BeAg2GeSe4 (space group Fmm2); MACE-MPA-0 (machine-learned potential); energy relative to the I-4 ordering 37.89 meV per atom
Ag2SbGaSe4 (space group Fmm2, No. 42); DFT-r2SCAN; energy relative to the I-4 ordering -29.92 meV per atom
Hg2MgZnSe4 (space group Aem2); DFT-PBEsol; energy relative to the I-4 ordering -1.014 meV per atom
AgCuZnSnSe4 (space group C2, No. 5), C2 order; HSE12 (remark: doubtful: it includes the strain energy of another functional's geometry); energy relative to the I-4 ordering -5.287 meV per atom
MgZnSn2As4 (space group Fmm2, No. 42); DFT-r2SCAN; energy relative to the I-4 ordering 8.138 meV per atom
Cd2SnSiAs4 (space group Fmm2, No. 42); r2SCAN0 (remark: doubtful: it includes the strain energy of another functional's geometry); energy relative to the I-4 ordering 64.27 meV per atom
LiCuAlGaSe4 (space group Ama2, No. 40); DFT-r2SCAN (remark: doubtful: it includes the strain energy of another functional's geometry); energy relative to the I-4 ordering 0.995 meV per atom
ZnGa2Po4 (space group Fmm2, No. 42); PBEsol+D3 (remark: doubtful: it includes the strain energy of another functional's geometry); energy relative to the I-4 ordering 7.630 meV per atom
CaMgPb2P4 (space group I-42m); MACE-MPA-0 (machine-learned potential); energy relative to the I-4 ordering 8.125 meV per atom
AgCuHgGeTe4 (space group C2, No. 5), C2 order; DFT-r2SCAN (remark: doubtful: it includes the strain energy of another functional's geometry); energy relative to the I-4 ordering 70.91 meV per atom
MgY2Se4 (space group Fmm2, No. 42); DFT-r2SCAN (remark: doubtful: a label or description may not fit the structure that was computed); energy relative to the I-4 ordering -157.9 meV per atom
Cd2GeSe4 (space group Aem2); PBEsol+D3(BJ) (remark: doubtful: it includes the strain energy of another functional's geometry); energy relative to the I-4 ordering 59.39 meV per atom
BeHgGe2P4 (space group Fmm2, No. 42); DFT-HSE06; energy relative to the I-4 ordering 7.646 meV per atom
SnGeSi6 (space group P1); PET-OMat-S (machine-learned potential); energy relative to the I-4 ordering -1.139 meV per atom